Computed values

[DFT (PBEsol)] W_Mo in Mo(110)/a-Al2O3/Mo(110) (O excess of 6.2 nm⁻²), topmost electrode plane facing the oxide at interface 1, 6 Mo + 3 O ligands, N_s = 8.9×10¹³ cm⁻² (remark: one site in one model; another form of the defect shifts it differently; only its sign was checked against measurements): shift of the electron barrier (positive if the effective work function rises) = -0.01 eV